{"compound": "TiNb2Mo3", "space_group": "Amm2, #38", "method": "r²SCAN", "volume [Å³/atom]": 16}
{"compound": "Na2GeN2", "space_group": "I4/mmm, #139", "system": "-0.75% biaxial strain in the (100) plane", "method": "CHGNet 0.3.0 (machine-learned potential)", "volume [Å³/atom]": 16}
{"compound": "TaPd6Al", "space_group": "P4/mmm, #123", "method": "r²SCAN", "volume [Å³/atom]": 15}
{"compound": "Sr2MgAg", "space_group": "R3m, #160", "method": "HSE06", "volume [Å³/atom]": 40}
{"compound": "Hf2CS MAX phase", "method": "SevenNet-0 (machine-learned potential)", "volume [Å³/atom]": 15}
{"compound": "YOH", "space_group": "R-3m, #166", "method": "r²SCAN", "volume [Å³/atom]": 13}
{"compound": "Mg6ZnSn", "space_group": "Amm2", "method": "r²SCAN+SOC", "volume [Å³/atom]": 21}
{"compound": "Ga2AlBSb4", "space_group": "P-42m, #111", "method": "PET-OMat-S (machine-learned potential)", "volume [Å³/atom]": 27}
{"compound": "half-Heusler CuMgBi", "system": "at 3 GPa", "method": "HISS", "volume [Å³/atom]": 21}
{"compound": "AlBN2", "space_group": "P3m1, #156", "system": "at 5 GPa", "method": "r²SCAN", "volume [Å³/atom]": 8}
{"compound": "CoBiTe", "space_group": "Pmn2_1, #31", "method": "mBEEF", "volume [Å³/atom]": 22}
{"compound": "Al3P2Sb", "space_group": "I-4m2, #119", "method": "r²SCAN", "volume [Å³/atom]": 23}